PBEsol gives CuAu-ordered GaAlN2 (space group P-4m2) a harmonic mean of the directional hole effective masses of 0.521 m₀, an arithmetic mean of the Voigt and Reuss shear moduli of 112.1 GPa, a VRH Young's modulus of 282.2 GPa, a stiffness matrix element C11 of 383.5 GPa and a stiffness matrix element C12 of 51.52 GPa.
PBEsol predicts that ZnTe (space group F-43m) (+1% biaxial strain in the (111) plane, other dimensions held) has a mean nearest-neighbor separation of 2.638 Å, a shortest bond length from Zn to its first coordination sphere of 2.638 Å and a maximum first-shell Zn–neighbour separation r_max of 2.646 Å.